Calculated properties

GGA-PBEsol run on LaTcSi (P4/nmm) finished: computed electronic band gap = 0.0 eV
r²SCAN+U run on CoMnO2 (P3m1) finished: max. atomic moment = 3.98 μB, net magnetization = 0.00 T, E(lowest non-FM order) − E(FM) = -112 meV per magnetic atom
r²SCAN run on NaTi3N4 (Cmmm, no. 65) finished: computed electronic band gap = 0.0 eV
r²SCAN+rVV10 run on Tl3(HSeO3)(SeO4)·2H2O (P1, no. 1) finished: formation energy from the elements = -1.0 eV atom⁻¹
HSE run on Th3Rh2SnSb2 (P3m1, no. 156) finished: computed direct band gap = 0.62 eV
r²SCAN run on Pt2HfGa (I4/mmm, no. 139) finished: volume = 17 Å³/atom
r²SCAN+D4 run on YSeCl (P21/m) finished: static dielectric constant = 8
r²SCAN run on BeAl2S4 (I-4, no. 82) finished: formation energy from the elements = -1.2 eV atom⁻¹
r²SCAN+rVV10 run on Ca2Sn3Te5 (I4/mmm) finished: crystal density = 5.57 g cm⁻³, energy relative to the most stable decomposition products = 17 meV atom⁻¹, cohesive energy = 3.66 eV atom⁻¹
Boltzmann equation in PET-MAD, on a structure that the potential relaxed and DFT didn't run on Ba3WO3N2 (I4cm), temperature: 300 finished: MLIP-BTE ⟨κ_lat⟩ at 300 K = 1.06 W/(m K), lattice thermal conductivity along the most conductive direction at 300 K from the Boltzmann transport equation with a machine-learned potential = 1.06 W/(m K), min. principal κL (300 K, BTE, MLIP) = 1.06 W/(m K), ratio of κL along the most conductive direction to that along the least conductive at 300 K (Boltzmann transport, ML interatomic potential) = 1.00, average isotopically pure lattice thermal conductivity at 300 K (BTE, machine-learning potential) = 1.06 W/(m K), mean ratio of phonon linewidth to phonon frequency at 300 K from the Boltzmann equation with MLIP force constants = 6.6 %
GGA-PBE run on zirconium silicon telluride (P4/nmm, no. 129) finished: formation energy from the elements = -0.8 eV atom⁻¹
r²SCAN run on PtAu (P4/mmm, no. 123) finished: r2SCAN resistivity of a square wire of width 8 nm at 300 K = 12.7 uOhm cm
r²SCAN run on CaLa3H2 (R3m, no. 160) finished: max. atomic moment = 0.26 μB, net magnetization = 0.00 T, magnitude of the spin polarisation of the Fermi-level density of states = 0.0 %, E(lowest non-FM order) − E(FM) = -18.2 meV per magnetic atom
PBEsol, quasi-harmonic to first order run on SrTl3 (Pm-3m, no. 221) finished: direction-averaged linear CTE at 300 K from PBEsol = 32.8 10⁻⁶/K, average Grüneisen parameter at 300 K (PBEsol) = 2.37, PBEsol thermal pressure coefficient at 300 K = 3.39 MPa/K
derived from r²SCAN+U and from harmonic phonons (PBEsol) run on CuNiCr2O6 (R3, no. 146) finished: volumetric heat capacity at 298 K (PBEsol, harmonic approximation) = 3.38 MJ/(m³·K)
r²SCAN, of the electrons alone, at long wavelengths run on YBiO2Cl2 (P4/nmm, no. 129) finished: birefringence magnitude = 0.197, optical index n = 2.207